formula	space group	system	method	remark	result
amorphous In-Zn oxide (In:Zn = 1:1)	-	O atom (bonded to 1 In and 3 Zn; to 1 In and 2 Zn without the defect; 3.36 Å from the defect) at an O vacancy with one H 3.6 Å away (charge -1; as H on metal; the missing O was bonded to 1 In and 3 Zn; the metals nearest to the vacant site are In at 2.0 Å, Zn at 2.1 Å, In at 2.4 Å, In at 2.6 Å and Zn at 3.1 Å)	LAK on r²SCAN geometries	such values missed their lab check; a learned potential made the glass; it may ionize in a larger cell; metals trap two of the electrons, and in HSE06 such forms are almost never as stable as charge +1; the sign means little, as η is near 1	C_Q(¹⁷O) 2.62 MHz
alpha-Al₂O₃	R3̄c, No. 167	zinc-on-aluminum substitution next to a carbon-on-oxygen substitution, charge +2, spin 1/2, about C1 symmetry, nucleus: O with 3 Al at 1.79 to 1.91 Å, 2.59 Å from the atom with the most spin	HSE06	-	¹⁷O HFC principal value A_ii (lowest in magnitude) -10.9 MHz; ¹⁷O HFC principal value A_ii (second largest in magnitude) -11.4 MHz; oxygen-17 hyperfine interaction tensor eigenvalue farthest from zero -32.8 MHz; core-polarization contribution to the ¹⁷O isotropic hyperfine coupling constant 5.58 MHz
amorphous InGaZnO₄ with a surface OH density of 6.9 nm⁻²	-	reaction O-H* + HfCp(NMe2)3 → O-Hf(C5H5)(NMe2)2* + HNMe2 (first ligand exchange), in-plane supercell area of 1.16 nm²	RPBE//r²SCAN+rVV10	r2SCAN+rVV10 missed its lab check on barriers; a barrierless path may exist; a higher saddle may lie on the way; one patch of a glass that a learned potential made	barrier height ΔE‡ referenced to the adsorbed reactant state 1.15 eV; energy of the activated complex with the isolated reactants taken as zero 1.46 eV; reverse barrier from the adsorbed products 1.17 eV; largest energy rise from any state to any later state along the reaction coordinate, including product desorption 1.46 eV
monoclinic ZrO₂	-	niobium-on-zirconium substitution next to a chlorine-on-oxygen substitution, ground-state configuration in each charge state	DD-r²SCAN	the supercell may bias an open shell's anisotropy; not checked against measurements	formation energy sensitivity to equibiaxial tensile strain in the (001) plane for the defect with charge 0, ∂E_form/∂ε -234 meV/%; formation energy change per unit tensile strain under [100] uniaxial stress, defect charge 0 -4 meV/%
diffusion of the pair of substitutional Mg and a vacancy on Cu sites along the (211) twin boundary in θ-CuAl2	-	-	RPBE	not checked against measurements; the defect's lowest form includes an antisite, and might come apart; a path might leave an antisite behind; a lower path may exist	ΔE_m ([011̄]) 1.59 eV; activation energy for in-plane migration normal to [011̄] 1.59 eV; migration barrier along the easiest direction, referenced to bulk 0.65 eV; migration barrier in the easiest direction minus the bulk's, plus the segregation energy -0.17 eV
monolayer SnSSe on monolayer ZrS₂, S-Sn-Se from the bottom, in AbC AbC stacking	-	bottom-up stacking notation, uppercase anions, strained into a commensurate 1×1 cell	rev-vdW-DF2	not checked against measurements	calculated band-gap energy 0.69 eV
the aqueous cleavage of the Ga-O bond of Ga(OH)2(H2O)-OIn(OH)2(H2O) (a cluster model of an oxide of In, Ga, Zn or Sn, such as IGZO or ITO) by HF2⁻	-	3 further explicit waters, etchant at 1 mol/L, a path on which the metal first binds the new group	r²SCAN-D4/SMD//B3LYP-D4	this method missed its lab check; includes the metal's uptake of water; the metal may hold too few waters; forms with a further bridge, which can be much lower, were left out	free energy of intermediate 1 (bond not yet cleaved, new ligand other than water bound to the metal) at 25 °C with respect to the separated reactants -72.0 kJ/mol; free energy of the second transition state (formation of the Ga–F bond) relative to the isolated reactants at 25 °C -57.1 kJ/mol; Gibbs free energy of the second intermediate (bond intact, new non-water ligand on the metal) relative to the separated reactants at 25 °C -82.7 kJ/mol; ΔG of the product complex vs. separated reactants (25 °C) -60.2 kJ/mol
a Si vacancy near the interface of SiO2 on Si0.5Ge0.5(001) strained to Si	-	7.9 Å into the Si0.5Ge0.5 from interface 1, at a site bonded to 2 Ge + 2 Si	HSE06	one site in one model; the defect moves or rebonds away from this site; this method missed its lab check	isotropic hyperfine coupling constant A_iso of the 29Si nucleus with the most spin density, charge state -3 -680.8 MHz
pristine GaN(101̄0)	-	band of the antisymmetric Ga-N stretch of N bonded to three Ga and Hf (mixed with the motion of the slab's own bonds; Ga-N stretch of N bonded to three Ga and Hf; the 2nd highest in wavenumber of 3 such; 2 modes per cell) at the reacting site after the step HfCl4 → HfCl3* + Cl*, in-plane cell area of 1.0 nm²	PBEsol	the product may have lower forms	intensity-weighted average harmonic wavenumber 602 1/cm
Nb_4 on clean tetragonal W₂N(001) (β-Mo₂N structure)	-	minimum-energy configuration found, non-reacted with the surface	RPBE	the same calculation in r2SCAN+rVV10 missed its lab check; rests on an intact structure that is metastable against reacting with the surface; the surface is metastable, as it has a lower form	binding energy per atom relative to isolated adatoms (positive = bound) 0.72 eV; energy to remove one atom from the cluster as an isolated adatom 1.59 eV; excess energy per atom relative to the bulk metal 0.63 eV; binding energy per atom relative to free atoms (positive = bound) 5.76 eV; fragmentation energy into adsorbed clusters of 2 and 2 atoms 1.84 eV
ferroelectric o-phase (Pca21) Hf₀.₅Zr₀.₅O₂ (001) layer between two grounded O-terminated RuO₂ (100) contacts	-	8 cation planes thick, ordered alloy, rutile RuO2 strained to fit the film, abrupt single-domain model, polarization counted from cubic fluorite, with 1/2 O added and 1/2 H added for each outermost cation at its top interface, polarized away from the top interface, at the interface that the polarization points away from	r²SCAN+rVV10	not checked against measurements; the film became distorted at an interface; the film reconstructed here	greatest out-of-plane protrusion of the film's O atoms past its interfacial cation layer 1.51 Å
CF on 1 ML H-capped Si(111) (one H atop each top Si)	-	coverage 0.87 per nm², reacted: CHF (with H from the surface, on Si)	r²SCAN+rVV10	-	adsorbate Bader charge (all original atoms) -0.84 e; adsorption-induced change in vacuum level, ΔE_vac 0.04 eV; modulus of the adsorbate's Hirshfeld-projected spin magnetic moment 0.75 μB